Simulation summary

Q: What does DFT (PBEsol) give for a neutral Si-on-Ge antisite (site 3 of 4) in SiGe in Pm (32-atom cell)?
A: The mean radial displacement of the defect's first coordination shell (positive outward) is -0.038 Å and the greatest distance moved by any host atom is 0.041 Å.

Q: What does PET-OMAD-S+D3(BJ) (machine-learned potential) give for Mo4S4Se3Te in Pm, no. 6?
A: The B_0 is 75 GPa.

Task: estimate the PET-OMat-S (machine-learned potential) result for CoAuInBi in Pmn21 (remark: doubtful: it relaxed to a cell whose proportions differ from the given one's by over 8%).
Answer: G_Hill 21.49 GPa, Young's modulus (Voigt–Reuss–Hill average) 58.75 GPa, Poisson's ratio (Hill) 0.367, longitudinal wave velocity of the polycrystalline aggregate 2.996 km s⁻¹, shear sound speed (polycrystalline) 1.373 km s⁻¹ and θ_D from the mean sound velocity 166.7 K

Task: estimate the DFT (PBEsol) result for a (110) slab of CsCl-type FeAl (4.0 Å thick layer).
Answer: work function φ 4.48 eV